DFT results

Within TM, selenium incorporated on the antimony sublattice (site 3 of 3) in ordered Ga0.8Al0.2Sb in #22 (1 out of 15) is found to have a density of electronic states g(E) within roughly 0.4 eV on either side of the Fermi level of 0.393 states/eV per atom. Lithium incorporated on the silicon sublattice in Ir3Si in #140 (1 out of 8) was studied in r2SCAN meta-GGA, where its density of electronic states g(E) within roughly 0.4 eV on either side of the Fermi level equals 0.639 states/eV per atom.